First-principles data

compound & space group & system & theory & remark & result \\
\hline
ordered Cd0.25Hg0.75Se0.5Te0.5 & Cmm2, No. 35 & - & HSE06 & - & volume per atom 32.2 A^3/atom \\
MgIn2S4 & I-42m, No. 121 & - & PBEsol & doubtful & hole effective mass (harmonic mean over directions) 0.490 m0 \\
CsRbSn2O3 & R-3m, No. 166 & under biaxial strain of -2.4% in the (10-10) plane & PBEsol & - & strain energy 5.083 meV atom⁻¹; average in-plane stress (σ_xx + σ_yy)/2 (tensile > 0) -1.446 GPa \\
SrYScTe4 & P2/m, No. 10 & - & SevenNet-0 (machine-learned potential) & - & volume per atom 36.7 A^3/atom \\
InAg2Bi & Pm & at 8 GPa & PET-OMat-S (machine-learned potential) & doubtful: it relaxed to a cell whose proportions differ from the given one's by over 8% & lowest zone-center optical phonon frequency (negative if imaginary) 49.75 1/cm \\
TiCrRu5Ir & Amm2, No. 38 & external pressure of 4 GPa & PET-OMat-S (machine-learned potential) & - & lowest zone-center optical phonon frequency (negative if imaginary) 100.9 1/cm \\
CsRb5Au2Br4 & C2/m & -1% biaxial strain in the (001) plane & PBEsol & - & lowest zone-center optical phonon frequency (negative if imaginary) 32.10 1/cm; average electronic part of the relative permittivity 3.005; isotropically averaged refractive index n(λ → ∞) 1.734 \\
V5Mg & Cmmm, No. 65 & - & r²SCAN+D3(BJ)-ATM & - & formation energy 0.21 eV/atom \\
Zr2N2Te & P63/mmc & at 15 GPa & r2SCAN & - & lattice constant a 3.607 Å; c lattice constant 13.62 Å; mass density 7.317 g/cc; mean nearest-neighbour distance 2.293 Å; shortest Te–X distance (X in the first shell) 2.980 Å; maximum distance from Te to its first-shell neighbors 3.607 Å \\
ordered Cd0.8Hg0.2Se & R3m, No. 160 & external pressure of 8 GPa & PBEsol & - & volume per atom 25.2 A^3/atom \\
ZrVC & P2_1/m, No. 11 & cell parameters taken from NbVC & HSE06 & - & density of states N(E) averaged over approximately E_F ± 0.2 eV 0.489 states/eV per atom \\
Co3NiSi8 & Pm-3m, No. 221 & under biaxial strain of +1.5% in the (110) plane & r²SCAN+rVV10 & - & density of states N(E) averaged over approximately E_F ± 0.4 eV 0.280 states/eV per atom; strain energy 5.606 meV atom⁻¹; average in-plane stress (σ_xx + σ_yy)/2 (tensile > 0) 4.653 GPa \\
Be2Ta & P6/mmm, No. 191 & - & PBEsol & - & formation energy -0.19 eV/atom \\
AuAgAl2 & P4/mmm, No. 123 & - & HSEsol & - & calculated E_gap 0.00 eV \\
Na2PbSe2O8 & R-3m, No. 166 & - & PBEsol & - & lowest zone-center optical phonon frequency (negative if imaginary) -77.70 1/cm; average electronic part of the relative permittivity 3.389; isotropically averaged refractive index n(λ → ∞) 1.841; double refraction (n_e − n_o) -0.132 \\
LaPdIn2 & Fm-3m, No. 225 & - & r2SCAN & - & mass density 8.396 g/cc; mean nearest-neighbour distance 3.125 Å; lattice constant a 7.216 Å; average nearest-neighbor distance around Pd (CN = 8) 3.125 Å; average nearest-neighbor distance around La (CN = 8) 3.125 Å \\
ordered In0.8Ga0.2As & I-4, No. 82 & cell parameters taken from In4GaP5 & r2SCAN & - & mean nearest-neighbour distance 2.464 Å; As-site bond length averaged over the 4 nearest neighbours 2.519 Å \\
ordered Sb2Se0.5Te2.5 & C2/m, No. 12 & - & rev-vdW-DF2 & - & formation energy -0.16 eV/atom \\
Mg2AuRh & P4/mmm, No. 123 & - & r²SCAN+rVV10 & - & formation energy -0.58 eV/atom \\
ordered Sn0.375Ge0.625 & Cm, No. 8 & under biaxial strain of +1% in the (001) plane & MACE-MPA-0 (machine-learned potential) & - & lowest zone-center optical phonon frequency (negative if imaginary) 46.81 1/cm \\
BaPtSn3 & I4mm, No. 107 & cell parameters taken from BaPtGe3 & LDA (VWN) & - & density of states N(E) averaged over approximately E_F ± 0.2 eV 0.286 states/eV per atom \\
ZnIn4Sb4S & R3m, No. 160 & - & MS1 & doubtful: it includes the strain energy of another functional's geometry & formation energy -0.15 eV/atom \\
TiCuAl4 & P3m1, No. 156 & - & r2SCAN & - & ρ_ph(300 K) in the ab plane 27.78 μΩ·cm; e-ph resistivity at 300 K (I ∥ c) 88.28 μΩ·cm; electron-phonon coupling strength λ 1.054; electron MFP at 300 K 3.690 nm \\
Sc2HfMn & P4/mmm, No. 123 & - & r²SCAN+SOC & - & density of states N(E) averaged over approximately E_F ± 0.2 eV 1.367 states/eV per atom; highest spin moment of any atom 3.176 μB; max. abs. orbital moment on a single atom 0.038 μB \\
VRh2Pt & P4/mmm, No. 123 & - & PBEsol & - & formation energy -0.45 eV/atom \\
ordered HgS0.875Se0.125 & P3m1, No. 156 & - & PBEsol & - & bulk modulus B 59 GPa \\
Cd6S5Se & R3m, No. 160 & - & Stillinger-Weber (force field) & - & lowest zone-center optical phonon frequency (negative if imaginary) 42.47 1/cm \\
Ga5N2As2Sb & R3m, No. 160 & under biaxial strain of +2% in the (0001) plane & BEEF-vdW & doubtful: differences from other cells or methods may come from unequal k-meshes, smearings or other settings; without LO-TO splitting & highest-frequency Γ mode without LO–TO splitting 564 1/cm \\
NaHgSbS4 & I-4 & on the lattice of NaHgPS4 & PBEsol & - & ε_s 11.4 \\
K2ZrF6 & P-31m, No. 162 & - & SevenNet-l3i5 (machine-learned potential) & - & formation energy -3.43 eV/atom \\
ordered Si1.5Ge0.5C3 & Cm, No. 8 & under biaxial strain of +1.5% in the (100) plane & PBEsol & - & strain energy 6.652 meV atom⁻¹; average in-plane stress (σ_xx + σ_yy)/2 (tensile > 0) 6.906 GPa \\
BaFe2PAs & I4mm, No. 107 & ε_[100] = +0.75%, uniaxial & HSE06 & - & density of states N(E) averaged over approximately E_F ± 0.2 eV 0.287 states/eV per atom \\